Formula & Space group & Case & Functional & Remark & Result \\
\hline
CuPt-ordered In2AsSb & - & neutral arsenic-on-indium antisite (next to 1 As and 3 Sb), 28-atom cell, from the pure elements & GGA-PBEsol & - & formation energy E_f 1.05 eV \\
Au3AgCu2Sn2 & Pm & - & WC & - & mean atomic volume 17.4 Å3/atom \\
HfZrN & Pmn21, orthorhombic & neutral missing hafnium atom, 24-atom cell, from the pure elements & GGA-PBE & doubtful: it includes the strain energy of another functional's geometry & formation energy E_f 3.83 eV \\
Ag5Pb2O6 & P-31m, trigonal & sodium dopant on a silver site (3-fold site), 1 in 10 & PET-OMAD-S (machine-learned potential) & - & energy of substitution -2.27 eV \\